First-principles data

Compound & Space group & System & experiment & Method & Remark & Result \\
\hline
PtSbAs & P2$_{1}$3, no. 198 & - & - & r²SCAN & - & median energy of the optical transitions 2.415 eV \\
MgZrCo$_{4}$ & F$\bar{4}$3m, no. 216 & Sn$_{Mg}$ center, site fraction 1/4 & - & SCAN+rVV10 & - & density of states within about 0.4 eV of the Fermi level 0.789 states/eV per atom; spin polarisation near the Fermi level -39.75 %; net spin moment of the cell 20.21 μB; largest spin moment on one atom 1.571 μB \\
Mn$_{5}$Ir & P$\bar{6}$2m, no. 189 & Ni$_{Mn}$ center (next to 2 Ir and 10 Mn), site fraction 1/30 & - & r²SCAN & doubtful: the reference from which the result counts may be unsound & substitution energy -0.35 eV \\
IrRhCoNi(11$\bar{2}$0) & R3m, no. 160 & 7.9 Å thick film & - & HISS & - & density of states within about 0.2 eV of the Fermi level 0.289 states/eV per atom; spin polarisation near the Fermi level -9.83 %; largest spin moment on one atom 2.308 μB \\
YHfGe & P4/nmm, no. 129 & Zr$_{Hf}$ center, site fraction 1/8 & - & optB88-vdW & - & density of states within about 0.4 eV of the Fermi level 0.783 states/eV per atom \\
Hf$_{4}$C$_{3}$N & P4/mmm, no. 123 & - & - & r²SCAN & - & energy of formation -1.38 eV/atom \\
In$_{4}$BiTe$_{3}$ & I4/mmm, no. 139 & Vac$_{Te}^{×}$ center (site 2 of 2), 32-site supercell & - & r2SCAN+SOC & - & density of states within about 0.4 eV of the Fermi level 0.365 states/eV per atom \\
shandite-type Pd$_{3}$Tl$_{2}$S$_{2}$ & - & Vac$_{S}^{×}$ center, 28-site supercell & - & LDA & - & density of states within about 0.4 eV of the Fermi level 0.574 states/eV per atom \\
CsO$_{3}$(001) & P2$_{1}$/c, no. 14 & 7.7 Å thick film & - & PBEsol & doubtful: the cells may differ in a second way, such as a distortion that only some of them made, so their differences needn't come from the stated change & electron affinity 3.30 eV \\
BaCd2 & Imma & (110) surface, 11.0 Å film & - & PBEsol+D3(BJ) & - & density of states within about 0.2 eV of the Fermi level 0.837 states/eV per atom \\
Ta$_{7}$Mo & P2/m, no. 10 & - & - & HSE06 & - & density of states within about 0.4 eV of the Fermi level 0.938 states/eV per atom \\
ScRhCoIn & F$\bar{4}$3m, no. 216 & Ag$_{In}$ center, site fraction 1/8 & - & rev-vdW-DF2 & - & density of states within about 0.4 eV of the Fermi level 0.596 states/eV per atom \\
MgIrRhAl & F$\bar{4}$3m, no. 216 & Al$_{Ir}^{×}$ center, supercell size: 32 atoms, reference: pure elements & - & r2SCAN+D3(BJ)-ATM & doubtful: it includes the strain energy of another functional's geometry & defect formation energy 0.85 eV \\
Sr$_{5}$N$_{2}$S$_{2}$(010) & C2/m, no. 12 & 7.3 Å thick film & - & r²SCAN & - & ionization energy 2.98 eV \\
Ag$_{2}$SnTe$_{3}$ & Fdd2, no. 43 & - & - & PET-OMat-S (machine-learned potential) & - & lowest optical phonon at the zone centre (negative if imaginary) 18.75 cm⁻¹ \\
Ti$_{2}$Co$_{3}$Al$_{2}$ & R3m, no. 160 & - & - & HSEsol & - & theoretical band gap 0.00 eV \\
Zr$_{3}$S$_{4}$Se$_{2}$ & P$\bar{3}$m1, no. 164 & - & - & r2SCAN+D3(BJ) & - & lattice constant a 3.709 Å; lattice constant c 17.87 Å \\
AgCoCl3 & Cmc21 & - & - & PBEsol & not the ground state & hole mass (harmonic mean over directions) 2.715 m_e; largest spin moment on one atom 2.380 μB \\
Mg$_{2}$Ga$_{2}$Al$_{3}$(100) & C2/m, no. 12 & 14.2 Å thick film & - & vdW-DF-cx & doubtful: it includes the strain energy of another functional's geometry & surface energy 0.93 J/m2 \\
body-centered cubic Au(311) & - & 12.2 Å thick film & Au (Fm-3m): work function = 4.9 eV (293 K, typical value) & HSE06 & - & work function 5.20 eV \\
V$_{3}$C$_{2}$(0001) & R$\bar{3}$c, no. 167 & 9.1 Å thick film & - & r²SCAN & - & mean distance to the nearest neighbour 1.960 Å; distance between the film's outermost nuclei 8.606 Å; shortest distance between two atoms 1.900 Å \\
Mg$_{2}$Cd$_{4}$S$_{3}$Se$_{3}$ & P2/m, no. 10 & Te$_{Se}$ center (next to 2 Cd and 4 Mg), site fraction 1/6 & - & r²SCAN & - & lattice constant a 6.796 Å; lattice constant b 3.927 Å; lattice constant c 9.605 Å; mean distance from the doped site to its 6 nearest neighbours 2.852 Å; change in volume per atom 2.274 % \\
ScHf$_{4}$Zn$_{5}$(110) & P4/mmm, no. 123 & 9.2 Å thick film & - & r2SCAN+SOC & - & density of states within about 0.2 eV of the Fermi level 0.800 states/eV per atom \\
Ti$_{5}$MoCu$_{2}$ & I4/mmm, no. 139 & Vac$_{Ti}^{×}$ center (next to 4 Cu, 2 Mo and 8 Ti), 32-site supercell & - & BEEF-vdW & - & density of states within about 0.4 eV of the Fermi level 1.258 states/eV per atom \\